hybrid DFT (HSE06) run on LaPd2Cd in R-3m, No. 166 finished: density of states N(E) averaged over approximately EF ± 0.2 eV = 0.455 states/eV per atom, average electron speed at the Fermi level = 5.364 10⁵ m/s, VRH shear modulus G = 26.87 GPa, Young's modulus E in the Hill approximation = 71.90 GPa, C11 = 121.2 GPa, C12 = 66.46 GPa
DFT (LDA) run on Sc2TiAlO in P4/mmm, No. 123 finished: density of states N(E) averaged over approximately EF ± 0.2 eV = 0.737 states/eV per atom
hybrid DFT (HSE06) run on TaTiMoRh in P4mm finished: density of states N(E) averaged over approximately EF ± 0.2 eV = 0.303 states/eV per atom, average electron speed at the Fermi level = 3.307 10⁵ m/s
hybrid DFT (HSE06) run on TiCuAl2 in Fm-3m, No. 225 finished: density of states N(E) averaged over approximately EF ± 0.2 eV = 0.582 states/eV per atom, average electron speed at the Fermi level = 3.821 10⁵ m/s
optPBE-vdW run on InGa3BSb5 in R3m finished: density of states N(E) averaged over approximately EF ± 0.2 eV = 0.065 states/eV per atom
vdW-DF-C09 run on MgLaAu2Zn2 in P-3m1, No. 164 finished: density of states N(E) averaged over approximately EF ± 0.2 eV = 0.556 states/eV per atom
TM run on ordered Si0.5Ge0.125Sn0.375 in R3m, No. 160 finished: density of states N(E) averaged over approximately EF ± 0.2 eV = 0.186 states/eV per atom
DFT (r2SCAN) run on MoAu3 in P6_3/mmc, No. 194 finished: density of states N(E) averaged over approximately EF ± 0.2 eV = 0.929 states/eV per atom
DFT (r2SCAN) run on Sc2TiSe4 in Cmmm, No. 65, lattice parameters set to Sc2HfSe4 values finished: density of states N(E) averaged over approximately EF ± 0.2 eV = 0.433 states/eV per atom, electron spin polarization in an energy window around EF = 51.06 %, largest on-site spin moment = 1.047 μ_B
OFR2 run on tetragonal MoGe2 finished: density of states N(E) averaged over approximately EF ± 0.2 eV = 0.201 states/eV per atom, average electron speed at the Fermi level = 3.973 10⁵ m/s
OFR2 run on IrAg2CuAl4 in P3m1, No. 156, +1.6% axial strain along [11-20] at fixed cross-section finished: density of states N(E) averaged over approximately EF ± 0.2 eV = 0.241 states/eV per atom
r2SCAN+SOC run on Pt2Cu5Ni in I4/mmm, No. 139, (100) in-plane biaxial strain of -2% (remark: doubtful: the average over energy may be far from the value at the Fermi level itself, and can even change the other way) finished: density of states N(E) averaged over approximately EF ± 0.2 eV = 0.701 states/eV per atom
DFT (r2SCAN) run on ordered Sn0.5Ge0.25Si0.25 in P3m1, No. 156, (11-20) in-plane biaxial strain of +0.75% finished: density of states N(E) averaged over approximately EF ± 0.2 eV = 0.207 states/eV per atom, average electron speed at the Fermi level = 4.498 10⁵ m/s, strain energy = 0.896 meV per atom, mean in-plane stress (negative in compression) = 0.819 GPa
MS2 run on HfMoSi in P-62m finished: density of states N(E) averaged over approximately EF ± 0.2 eV = 0.985 states/eV per atom
rSCAN run on RhSn2 in Fm-3m, No. 225 finished: density of states N(E) averaged over approximately EF ± 0.2 eV = 0.367 states/eV per atom, average electron speed at the Fermi level = 8.834 10⁵ m/s
LDA (VWN) run on SrLa in P-3m1, on the lattice of CaLa finished: density of states N(E) averaged over approximately EF ± 0.2 eV = 1.394 states/eV per atom
DFT (r2SCAN) run on Rh7In in Fm-3m, No. 225 finished: density of states N(E) averaged over approximately EF ± 0.2 eV = 1.015 states/eV per atom
hybrid DFT (HSE06) run on Zr2Cr3Ir in R-3m, on the lattice of Zr2V3Ir finished: density of states N(E) averaged over approximately EF ± 0.2 eV = 0.744 states/eV per atom
rev-vdW-DF2 run on ScZrV2Sb2 in I4mm, No. 107 finished: density of states N(E) averaged over approximately EF ± 0.2 eV = 0.565 states/eV per atom
LDA (VWN) run on BaAuGe in P-6m2, No. 187 finished: density of states N(E) averaged over approximately EF ± 0.2 eV = 0.845 states/eV per atom, average electron speed at the Fermi level = 3.515 10⁵ m/s
hybrid DFT (HSE06) run on La2Ni3Si in P-6m2, No. 187 finished: density of states N(E) averaged over approximately EF ± 0.2 eV = 0.484 states/eV per atom
r2SCAN+D3(BJ) run on LiO8 in Cm, No. 8, at 3 GPa finished: density of states N(E) averaged over approximately EF ± 0.2 eV = 0.253 states/eV per atom
DFT (LDA) run on BaCaCu2Ag2 in P-3m1, No. 164 finished: density of states N(E) averaged over approximately EF ± 0.2 eV = 0.337 states/eV per atom
DFT (PBEsol) run on Zr2Ti2SnSb in I4mm, No. 107 finished: density of states N(E) averaged over approximately EF ± 0.2 eV = 0.832 states/eV per atom, VRH shear modulus G = 55.85 GPa, Young's modulus E in the Hill approximation = 145.5 GPa, C11 = 160.7 GPa, C12 = 108.8 GPa, C13 = 88.32 GPa
DFT (PBEsol) run on Mn2InGa2 in Cmmm, No. 65 (remark: not the ground state) finished: density of states N(E) averaged over approximately EF ± 0.2 eV = 0.677 states/eV per atom, electron spin polarization in an energy window around EF = -33.59 %, VRH shear modulus G = 34.31 GPa, Young's modulus E in the Hill approximation = 90.61 GPa, largest on-site spin moment = 2.872 μ_B, Poisson's ratio (Voigt–Reuss–Hill average) = 0.320
HISS run on HgNi in Pm-3m, No. 221, (001) in-plane biaxial strain of -1.5% finished: density of states N(E) averaged over approximately EF ± 0.2 eV = 0.357 states/eV per atom, average electron speed at the Fermi level = 9.591 10⁵ m/s, strain energy = -0.735 meV per atom, mean in-plane stress (negative in compression) = -0.019 GPa
r2SCAN+rVV10 run on Sn3TeS2Se3 in P3m1, No. 156, lattice parameters set to Pt3TeS2Se3 values finished: density of states N(E) averaged over approximately EF ± 0.2 eV = 0.138 states/eV per atom
r2SCAN+D3(BJ) run on Ti3Te5Se in R3, No. 146 finished: density of states N(E) averaged over approximately EF ± 0.2 eV = 0.398 states/eV per atom
DFT (PBEsol) run on YCoAl2 in Cmcm, No. 63, +1.5% axial strain along [100] at fixed cross-section finished: density of states N(E) averaged over approximately EF ± 0.2 eV = 0.768 states/eV per atom, strain energy = 2.021 meV per atom, stress along the uniaxial loading direction (positive for tension) = 2.491 GPa
mBEEF run on CrNi3Zn2 in P4/mmm, No. 123 finished: density of states N(E) averaged over approximately EF ± 0.2 eV = 0.648 states/eV per atom
hybrid DFT (HSE06) run on MoNi6In in P4/mmm, No. 123 finished: density of states N(E) averaged over approximately EF ± 0.2 eV = 0.633 states/eV per atom
DFT (r2SCAN) run on W2V3 in Fmmm, No. 69 finished: density of states N(E) averaged over approximately EF ± 0.2 eV = 0.994 states/eV per atom